SevenNet-0 (machine-learned potential) predicts that Zn3CdSi4As6Sb2 (P1) has a bulk modulus of 57 GPa.
SevenNet-l3i5 (machine-learned potential) gives Ba3NiN2O (P4/mmm) an elastic constant C44 of 16.13 GPa, a Poisson's ratio (Hill average) of 0.330, a longitudinal speed of sound in a polycrystal of 3.946 km/s, a transverse speed of sound in a polycrystal of 1.989 km/s and an elastic Debye temperature of 236.3 K.
DFT-LDA gives LiBiO<sub>3</sub> (R3c, No. 161) (remark: doubtful: it includes the strain energy of another functional's geometry) a formation energy of -1.5 eV per atom.
r²SCAN gives an isolated sheet of MgCl<sub>2</sub> (both in-plane lattice constants changed by +1%) a theoretical band gap of 7.0 eV.